1. Ti6BSn2 (P-62m), Sb-on-Sn substitution, 1/6 substitution: DFT-LDA DOS within ~0.4 eV of E_F 0.784 states/eV per atom
2. zinc-blende GaBi: DFT (PBEsol) a 6.333 Å
3. Au2CuSn3 (P-3m1): SevenNet-0 (machine-learned potential) incompressibility 73 GPa
4. Ta3VNb2N6 (P31m): DFT (PBEsol) volume 11.0 A^3/atom
5. Cu3Se2 (P-421m): DFT (PBEsol) E_f -0.14 eV atom⁻¹; vs lab value: formation enthalpy = -96.8 kJ/mol (298 K)
6. (11-20) Al4P2AsSb surface (R3m), thickness t = 10.1 Å: r2SCAN meta-GGA surface formation energy 0.75 J m-2
7. Sn2Ge5C (Pm): r2SCAN meta-GGA (remark: doubtful: it includes the strain energy of another functional's geometry) E_f 0.55 eV atom⁻¹
8. 1T-SnSe2 (P-3m1), sheet, 2 monolayers: r²SCAN+D3(BJ) direction-averaged hole mass m_h (harmonic mean) 0.343 mₑ